r²SCAN gives one oxygen atom introduced into the amorphous Ti35Al15N50 structure (in one cell, at the most stable site, with nearby atoms Al 1.81, Ti 1.96, Ti 2.22, Ti 2.31 Å away) (remark: a learned potential made the glass) a vibration frequency of the softest of the three oxygen modes in a static host of 272 cm⁻¹, a vibrational wavenumber of O in the frozen host (intermediate of three modes) of 520 cm⁻¹ and an oxygen vibrational wavenumber in the fixed host (highest of three modes) of 567 cm⁻¹.

rev-vdW-DF2 gives the transition state for diffusion of O into the Al/Ir-terminated IrAl(110) surface (the most weakly bound atom of an adsorbed layer of 9.8 O atoms/nm² (5 per cell), with the others left on the surface, between its most stable site on the surface and that up to 2.15 Å deep) (remark: the saddle leads to a state with another adatom moved) a frozen-host vibration frequency of the oxygen atom for the softer of its two modes transverse to the path of 498 cm⁻¹ and an O vib. freq. (fixed host, higher of 2 modes ⊥ to path) of 733 cm⁻¹.

rev-vdW-DF2 predicts that O adsorbed on Rh(111) (1.8 oxygen atoms per square nanometre, energetically most favourable site) has a lowest of three vibrational eigenfrequencies with only the O atom free to move of 348 cm⁻¹, an O local vibrational mode (LVM) frequency, middle of three, host frozen of 357 cm⁻¹ and a ν_max(O) (highest of 3 modes, fixed host) of 474 cm⁻¹.

rev-vdW-DF2 gives atomic O on the Al-terminated γ-TiAl(110) surface (indices of the four-atom cell, 1.5 O atoms/nm², most stable site) a lowest of three vibrational eigenfrequencies with only the O atom free to move of 334 cm⁻¹, an O local vibrational mode (LVM) frequency, middle of three, host frozen of 356 cm⁻¹ and a ν_max(O) (highest of 3 modes, fixed host) of 362 cm⁻¹.

rev-vdW-DF2 predicts that interstitial oxygen just below the aluminum-terminated (100) surface of RuAl (most stable subsurface site at depths of 2.15 to 4.3 Å, 1.4 O per nm²) has a lowest of three vibrational eigenfrequencies with only the O atom free to move of 350 cm⁻¹, an O local vibrational mode (LVM) frequency, middle of three, host frozen of 357 cm⁻¹ and a ν_max(O) (highest of 3 modes, fixed host) of 625 cm⁻¹.

rev-vdW-DF2 predicts that the transition state for O penetration into the Al-terminated Al3Ti(110) surface (the most weakly bound atom of an adsorbed layer of 10.0 O atoms/nm² (7 per cell), with the others left on the surface, between its most stable site up to 2.15 Å deep and that 2.15 to 5 Å deep) (remark: the layer reconstructs the surface, and other reconstructions may be lower; rough, as the saddle is mainly a motion of other atoms) has a frozen-host vibration frequency of the oxygen atom for the softer of its two modes transverse to the path of 333 cm⁻¹ and an O vib. freq. (fixed host, higher of 2 modes ⊥ to path) of 383 cm⁻¹.

r²SCAN gives an extra O atom in amorphous Ti35Si22N43 (in one cell, at the highest saddle of the easiest endless path, with nearby atoms Si 1.84, Si 1.85, Ti 2.09 Å away) (remark: a learned potential made the glass; no mode is imaginary here, as the unstable one also moves the host) a vibration frequency of the softest of the three oxygen modes in a static host of 258 cm⁻¹, a vibrational wavenumber of O in the frozen host (intermediate of three modes) of 391 cm⁻¹ and an oxygen vibrational wavenumber in the fixed host (highest of three modes) of 446 cm⁻¹.

rev-vdW-DF2 predicts that subsurface interstitial O under the Si-terminated TaSi2(10-12) surface (1.0 O atoms/nm², most stable site up to 2.15 Å deep) has a lowest of three vibrational eigenfrequencies with only the O atom free to move of 279 cm⁻¹, an O local vibrational mode (LVM) frequency, middle of three, host frozen of 377 cm⁻¹ and a ν_max(O) (highest of 3 modes, fixed host) of 652 cm⁻¹.

rev-vdW-DF2 gives subsurface interstitial O under the Ir(111) surface (1.7 O atoms/nm², most stable site up to 2.15 Å deep) a lowest of three vibrational eigenfrequencies with only the O atom free to move of 400 cm⁻¹, an O local vibrational mode (LVM) frequency, middle of three, host frozen of 614 cm⁻¹ and a ν_max(O) (highest of 3 modes, fixed host) of 615 cm⁻¹.

r²SCAN gives an extra O atom in amorphous Ta75Si25 (in one cell, at the most stable site, with nearby atoms Ta 2.13, Ta 2.17, Ta 2.19, Ta 2.21, Ta 2.22, Ta 2.47 Å away) (remark: a learned potential made the glass) a vibration frequency of the softest of the three oxygen modes in a static host of 311 cm⁻¹, a vibrational wavenumber of O in the frozen host (intermediate of three modes) of 426 cm⁻¹ and an oxygen vibrational wavenumber in the fixed host (highest of three modes) of 498 cm⁻¹.

rev-vdW-DF2 predicts that atomic oxygen incorporated interstitially just below the (100)-oriented Pd surface (most stable subsurface site at depths of 2.15 to 4.3 Å, 1.6 O per nm²) has a lowest of three vibrational eigenfrequencies with only the O atom free to move of 493 cm⁻¹, an O local vibrational mode (LVM) frequency, middle of three, host frozen of 502 cm⁻¹ and a ν_max(O) (highest of 3 modes, fixed host) of 512 cm⁻¹.

rev-vdW-DF2 predicts that atomic O on the Al-terminated θ-CuAl2(001) surface (the most weakly bound atom of an adsorbed layer of 9.6 O atoms/nm² (7 per cell), with the others left on the surface, most stable site) (remark: the layer reconstructs the surface, and other reconstructions may be lower) has a lowest of three vibrational eigenfrequencies with only the O atom free to move of 291 cm⁻¹, an O local vibrational mode (LVM) frequency, middle of three, host frozen of 384 cm⁻¹ and a ν_max(O) (highest of 3 modes, fixed host) of 641 cm⁻¹.

rev-vdW-DF2 gives the transition state for O diffusion into Cu(100) (1.7 O/nm², most stable subsurface site at depth ≤ 2.15 Å ↔ most stable site at depth 2.15–4.3 Å) a frozen-host vibration frequency of the oxygen atom for the softer of its two modes transverse to the path of 318 cm⁻¹ and an O vib. freq. (fixed host, higher of 2 modes ⊥ to path) of 555 cm⁻¹.

rev-vdW-DF2 gives atomic O on the Si-terminated IrSi(011) surface (axes b < a < c, the most weakly bound atom of an adsorbed layer of 5.1 O atoms/nm² (4 per cell), with the others left on the surface, most stable site) (remark: the layer reconstructs the surface, and other reconstructions may be lower; metastable, as a structure with a displaced host atom lies lower) a lowest of three vibrational eigenfrequencies with only the O atom free to move of 195 cm⁻¹, an O local vibrational mode (LVM) frequency, middle of three, host frozen of 344 cm⁻¹ and a ν_max(O) (highest of 3 modes, fixed host) of 721 cm⁻¹.

rev-vdW-DF2 gives the transition state for diffusion of O into the Al-terminated Al3Ta(110) surface (1.4 O atoms/nm², between its most stable site on the surface and that up to 2.15 Å deep) a frozen-host vibration frequency of the oxygen atom for the softer of its two modes transverse to the path of 377 cm⁻¹ and an O vib. freq. (fixed host, higher of 2 modes ⊥ to path) of 463 cm⁻¹.

rev-vdW-DF2 gives O at a subsurface interstitial site of Si-terminated C54-TiSi2(111) (axes a < b < c, the most weakly bound atom of an adsorbed layer of 10.3 O atoms/nm² (7 per cell), with the others left on the surface, most stable site 2.15 to 4.3 Å deep) (remark: the clean surface is partly reconstructed) a lowest of three vibrational eigenfrequencies with only the O atom free to move of 269 cm⁻¹, an O local vibrational mode (LVM) frequency, middle of three, host frozen of 403 cm⁻¹ and a ν_max(O) (highest of 3 modes, fixed host) of 599 cm⁻¹.

rev-vdW-DF2 predicts that interstitial oxygen just below the silicon-terminated (111) surface of NiSi2 (O coverage 5.9 atoms/nm² (3 per cell), most weakly bound atom at its most stable subsurface site within 2.58 Å of the surface, the rest staying adsorbed) (remark: the layer reconstructs the surface, and other reconstructions may be lower; a whole plane shifted sideways, so it may depend on the slab's size) has a lowest of three vibrational eigenfrequencies with only the O atom free to move of 276 cm⁻¹, an O local vibrational mode (LVM) frequency, middle of three, host frozen of 565 cm⁻¹ and a ν_max(O) (highest of 3 modes, fixed host) of 670 cm⁻¹.

rev-vdW-DF2 predicts that subsurface interstitial O under the Ni/Si-terminated NiSi(111) surface (axes b < a < c, the most weakly bound atom of an adsorbed layer of 10.4 O atoms/nm² (8 per cell), with the others left on the surface, most stable site up to 2.15 Å deep) (remark: the layer reconstructs the surface, and other reconstructions may be lower; metastable, as a structure with another adatom moved lies lower) has a lowest of three vibrational eigenfrequencies with only the O atom free to move of 262 cm⁻¹, an O local vibrational mode (LVM) frequency, middle of three, host frozen of 386 cm⁻¹ and a ν_max(O) (highest of 3 modes, fixed host) of 792 cm⁻¹.

r²SCAN predicts that an extra O atom in amorphous Ta4N5 (in one cell, at the most stable site, with nearby atoms Ta 2.09, Ta 2.10, Ta 2.19 Å away) (remark: a learned potential made the glass) has a vibration frequency of the softest of the three oxygen modes in a static host of 296 cm⁻¹, a vibrational wavenumber of O in the frozen host (intermediate of three modes) of 471 cm⁻¹ and an oxygen vibrational wavenumber in the fixed host (highest of three modes) of 501 cm⁻¹.

r²SCAN gives one oxygen atom introduced into the amorphous Ta36Si14N50 structure (in one cell, at the most stable site, with nearby atoms Si 1.66, Ta 1.99, Ta 2.14 Å away) (remark: a learned potential made the glass) a vibration frequency of the softest of the three oxygen modes in a static host of 402 cm⁻¹, a vibrational wavenumber of O in the frozen host (intermediate of three modes) of 496 cm⁻¹ and an oxygen vibrational wavenumber in the fixed host (highest of three modes) of 820 cm⁻¹.

rev-vdW-DF2 gives Al/Co-terminated CoAl(110) with O at the transition state for inward diffusion (weakest-bound atom of a 10.3 atoms/nm² O adlayer (7 per supercell), between its preferred adsorption site and its preferred subsurface site in the top 2.15 Å, others still adsorbed) (remark: magnetic, but relaxed without spin) a frozen-host vibration frequency of the oxygen atom for the softer of its two modes transverse to the path of 547 cm⁻¹ and an O vib. freq. (fixed host, higher of 2 modes ⊥ to path) of 762 cm⁻¹.

r²SCAN predicts that one oxygen atom introduced into the amorphous Ru50Ta50 structure (in one cell, at the most stable site, with nearby atoms Ta 2.10, Ta 2.11, Ta 2.11, Ta 2.12, Ru 2.39 Å away) (remark: a learned potential made the glass) has a vibration frequency of the softest of the three oxygen modes in a static host of 345 cm⁻¹, a vibrational wavenumber of O in the frozen host (intermediate of three modes) of 417 cm⁻¹ and an oxygen vibrational wavenumber in the fixed host (highest of three modes) of 524 cm⁻¹.

rev-vdW-DF2 predicts that the transition state for diffusion of O into the Si-terminated MnP-type RhSi(011) surface (axes b < a < c, 1.3 O atoms/nm², between its most stable site on the surface and that up to 2.15 Å deep) has a frozen-host vibration frequency of the oxygen atom for the softer of its two modes transverse to the path of 387 cm⁻¹ and an O vib. freq. (fixed host, higher of 2 modes ⊥ to path) of 647 cm⁻¹.

rev-vdW-DF2 gives Al/Sc-terminated Al3Sc(111) with O at the transition state for inward diffusion (weakest-bound atom of a 4.6 atoms/nm² O adlayer (4 per supercell), between its preferred adsorption site and its preferred subsurface site in the top 2.15 Å, others still adsorbed) a frozen-host vibration frequency of the oxygen atom for the softer of its two modes transverse to the path of 448 cm⁻¹ and an O vib. freq. (fixed host, higher of 2 modes ⊥ to path) of 714 cm⁻¹.